In3LaRh2 in P6/mmm by HSEsol → cell volume per atom 21 Å³/atom
AsBaHgNa in F-43m by PBEsol → VRH Poisson's ratio 0.369, polycrystalline longitudinal sound velocity 2.693 km/s, polycrystalline transverse sound velocity 1.229 km/s, Debye temperature from elastic constants 135.4 K
MgS3Se2Zn4 in R3m, +3.6% uniaxial strain along [1-100], other dimensions held by PBEsol → E(ε) − E(0) 8.869 meV per atom, stress along the uniaxial loading direction (positive for tension) 3.661 GPa
beta-BeO, +1.5% biaxial strain in the (110) plane by r2SCAN → lowest zone-center optical phonon frequency (negative if imaginary) 193.9 cm⁻¹, average ε_∞ 2.885, long-wavelength refractive index n_∞ averaged over polarisation directions 1.698; vs experiment: unstrained BeO (P63mc): electronic permittivity = 2.9 (square of refractive index); unstrained BeO (bromellite, P63mc): refractive index = 1.728 (single crystal, birefringent)
Hf2Pd in I4/mcm by PBEsol → E_f -0.5 eV/atom
Cu2InMg3 in P4/mmm, -0.75% biaxial strain in the (001) plane by PBEsol (remark: doubtful: the k-mesh, or the interpolation on it, may be too coarse) → E(ε) − E(0) 0.599 meV per atom, average of the two in-plane principal stresses (tension taken as positive) -0.961 GPa
BaGa2LaPd2 in P-3m1 by PET-MAD-S 1.6 (machine-learned potential) → elastic constant C44 16.82 GPa, VRH Poisson's ratio 0.409, polycrystalline longitudinal sound velocity 3.344 km/s, polycrystalline transverse sound velocity 1.311 km/s, Debye temperature from elastic constants 151.2 K
Cu2TaTi3V2 in Pmm2 by PBEsol → average DOS within approximately ±0.4 eV of the Fermi level 0.997 states/eV per atom, frequency of the highest optical mode at Γ in the computed cell 351.2 cm⁻¹, formation energy referenced to the P42/mmc phases of Ti2VCu and Ta2VCu -17.02 meV per atom
Mg2SeTe in P4/mmm by PBEsol → G_VRH 37.10 GPa, VRH Young's modulus 91.17 GPa, elastic constant C11 105.4 GPa, elastic constant C12 33.59 GPa, elastic constant C13 28.47 GPa
Au2HfTi in P4mm, at 10 GPa by HSE06 → lowest zone-center optical phonon frequency (negative if imaginary) 114.5 cm⁻¹
Pb2HfTiO6 in Imm2, at 4 GPa by HSE06 → computed minimum direct energy gap 3.196 eV
As4BeGe2Hg in I-42m by r2SCAN → mass density 6.083 g/cm^3, average nearest-neighbor distance 2.345 Å, lattice parameter a 5.646 Å, unit-cell parameter c 11.21 Å, average nearest-neighbor distance at the 4-coordinate Hg site 2.586 Å